Calculated properties

| Formula | Space group | Method | Remark | Result |
|---|---|---|---|---|
| MgS2 | R-3m, No. 166 | GGA-PBEsol | doubtful: it relaxed to a cell whose proportions differ from the given one's by over 8% | calculated energy gap 0.9 eV |
| TaAuCu | P-6m2, No. 187 | EAM (force field) | without LO-TO splitting | highest phonon wavenumber at q = 0 (without LO–TO splitting) 172 cm⁻¹ |